{"compound": "orthorhombic W2FeNiSi2", "space_group": "Cmcm, #63", "system": "ISPIN = 1", "method": "r2SCAN meta-GGA", "computed energy gap [eV]": 0.00}
{"compound": "high-pressure Ama2 LiBH4", "method": "r2SCAN meta-GGA", "ε_∞ (r2SCAN)": 2.49}
{"compound": "triclinic SbBrCl4", "space_group": "P1, #1", "method": "r2SCAN+D4", "net spin moment [μB per atom]": 0.00}
{"compound": "Li5Ru4Rh6Si5", "space_group": "I4/mmm", "method": "r2SCAN meta-GGA", "mean atomic volume [Å3/atom]": 11.9}